Calculated properties

Formula	Symmetry	Theory	Theoretical band gap [eV]
Pb7Mn2Si6O21	R-3	DFT-HSE06	3.8
ordered Sr0.75Ca0.25B2O4	P2, No. 3	DFT-HSE06	6.9
Li2PdH6	Fm-3m, No. 225	r2SCAN+rVV10	2.4
Ge2TeSe	R3m	DFT-HSE06	0.7